formula & space group & case & measured & method & result \\
\hline
orthorhombic Al3 Ga1 In1 Sb5 & #44 & - & - & HSE & lattice constant a 4.411 Å; lattice constant b 4.411 Å; lattice constant c 31.18 Å; density 4.786 g/cm³; mean distance to the nearest neighbour 2.688 Å; shortest distance between two atoms 2.672 Å \\
monoclinic Ge4 Sn3 & #12 & - & - & r²SCAN & lattice constant a 14.21 Å; lattice constant b 4.289 Å; lattice constant c 12.88 Å; density 5.496 g/cm³; mean distance to the nearest neighbour 2.577 Å; β of the conventional cell 95.86 ° \\
rhombohedral Br4 Cd1 Mn1 & #166 & substitutional gold impurity at the manganese site, 1 in 4 & - & r2SCAN+rVV10 & lattice constant a 3.922 Å; lattice constant c 37.69 Å; mean distance from the doped site to its 6 nearest neighbours 2.781 Å; change in volume per atom 0.851 % \\
tetragonal CaWO4 & - & substitutional selenium impurity at the tungsten site, 25% Se & - & HSE & lattice constant a 5.221 Å; lattice constant c 11.47 Å; mean distance from the doped site to its 4 nearest neighbours 1.645 Å; change in volume per atom -1.006 % \\
rhombohedral CdSnO3 & - & - & a = 5.453, c = 14.96 Å (ilmenite, 298 K) & HSE & lattice constant a 5.463 Å; lattice constant c 15.07 Å \\
tetragonal F1 Se1 Y1 & #129 & - & - & HSE & lattice constant a 3.865 Å; lattice constant c 7.082 Å; density 5.867 g/cm³; mean distance to the nearest neighbour 2.612 Å; shortest distance between two atoms 2.463 Å \\
monoclinic Cr5 Cs1 Se8 & #12 & - & - & r²SCAN & lattice constant a 19.04 Å; lattice constant b 3.694 Å; lattice constant c 9.232 Å \\
trigonal Pt1 Se2 Te2 Zr1 & #164 & - & - & r2SCAN+rVV10 & lattice constant a 3.890 Å; lattice constant c 12.06 Å \\